- PdTe2 [P-3m1], (10-10) surface, 14.2 Å film: WC D(E) averaged from about 0.2 eV below to about 0.2 eV above E$_F$ 0.401 states/eV per atom
- Al3NP2 [C222], C substituting for N, 1 in 4: DFT-PBEsol unit-cell parameter a 5.030 angstrom, b-axis length 15.37 angstrom, c-axis length 5.150 angstrom, average distance from the impurity site to the 4 nearest atoms 1.973 angstrom, volume change per atom 0.927 %